Computed values

crystal & case & functional & remark & surface energy [J/m²] \\
\hline
(010) surface of antipolar orthorhombic (Pbca) HfO2 & long axis a, with water at a chemical potential of -1.5 eV from a free molecule's energy at 0 K, lowest termination found & r²SCAN+rVV10 & this method missed its lab check & 1.55 \\
the (001) surface of polar orthorhombic (Pca21) Hf0.5Zr0.5O2 & polar axis c, bare, lowest termination found, mean of both sides, with O²⁻ added on the polarization's positive face and O²⁻ taken off on its negative one & r²SCAN+rVV10 & not checked against measurements & 2.22 \\